First-principles data

Task: estimate the DFT (PBEsol) result for a neutral ruthenium-on-chromium antisite (Ru_Cr) in CrRu2Co (space group P4/mmm, #123) (32-atom supercell) (remark: doubtful).
Answer: net spin moment of the cell 0.978 μB

Task: estimate the DFT (r2SCAN) result for Sr4Pd8Bi3Sb (space group Fmm2, #42).
Answer: density 8.298 g/cm³, mean distance to the nearest neighbour 2.817 Å, lattice constant a 9.525 Å, lattice constant b 14.35 Å, lattice constant c 11.42 Å and mean distance from Bi to its 6 nearest neighbours 2.821 Å

Task: estimate the DFT (PBEsol) result for V2GaC (space group P63/mmc).
Answer: density of states within about 0.4 eV of the Fermi level 0.556 states/eV per atom

Q: What does DFT (PBEsol) give for the (001) surface of YNi2Zn4 (space group P42/mnm) (10.1 Å film)?
A: The density of states within about 0.2 eV of the Fermi level is 0.572 states/eV per atom.

Q: What does r2SCAN+rVV10 give for V3CrMn(001) surface (space group Cmcm, #63) (d_slab = 6.1 Å)?
A: The work function is 4.92 eV.

Task: estimate the DFT (r2SCAN) result for arsenic incorporated on the nitrogen sublattice (As_N) in MgCN2 (space group R-3m, #166) (1 of 32 replaced) (remark: doubtful).
Answer: substitution energy 4.47 eV

Task: estimate the BEEF-vdW result for a neutral vacancy on the chlorine sublattice (V_Cl) (3-fold site) in NaAgCl6 (space group P-1, #2) (32-atom supercell).
Answer: net spin moment of the cell 1.002 μB and largest spin moment on one atom 0.296 μB

Q: What does DFT (r2SCAN) give for PuSb(001) surface (space group Fm-3m, #225) (d_slab = 12.3 Å)?
A: The work function is 4.10 eV.

Task: estimate the DFT (r2SCAN) result for chlorine incorporated on the selenium sublattice (Cl_Se) (site 1 of 5) in Hf3ZrS3Se5 (space group P1, #1) (1 of 10 replaced) (remark: doubtful: it includes the strain energy of another functional's geometry).
Answer: substitution energy -0.41 eV

Task: estimate the DFT (PBEsol) result for CdHg3S2SeTe (space group Amm2).
Answer: energy of mixing from Cd4S2SeTe and Hg4S2SeTe in the Amm2 structure 8.260 meV/atom

Q: What does vdW-DF2 give for a neutral vacancy on the potassium sublattice (V_K) (site 3 of 3) in K3NaZn2Sn2 (space group Pm, #6) (32-atom supercell, referenced to the pure elements) (remark: doubtful: it includes the strain energy of another functional's geometry)?
A: The formation energy is 0.84 eV.

Task: estimate the hybrid DFT (HSE06) result for a neutral manganese self-interstitial (Mn_i) in CsLiMnTe2 (space group I-4m2, #119) (45-atom supercell) (remark: not the ground state).
Answer: computed widest gap near the Fermi level 1.232 eV, net spin moment of the cell 48 μB and largest spin moment on one atom 4.623 μB

Q: What does PET-OMAD-S+D3(BJ) (machine-learned potential) give for a neutral vacancy on the selenium sublattice (V_Se) (site 1 of 2) in ordered ZnS0.75Se0.25 (space group Cm, #8) (32-atom supercell, referenced to the pure elements)?
A: The formation energy is 3.17 eV.

Task: estimate the BEEF-vdW result for Sr2PtZn(010) surface (space group P21/m, #11) (d_slab = 8.8 Å) (remark: doubtful: it includes the strain energy of another functional's geometry).
Answer: surface energy 0.57 J/m²

Task: estimate the r2SCAN+rVV10 result for niobium incorporated on the chromium sublattice (Nb_Cr) in V4CrMn3 (space group P4/mmm, #123) (1 of 4 replaced).
Answer: substitution energy 0.87 eV

Q: What does r2SCAN+SOC give for YPt3As(100) surface (space group I4mm, #107) (d_slab = 4.0 Å)?
A: The surface energy is 1.29 J/m².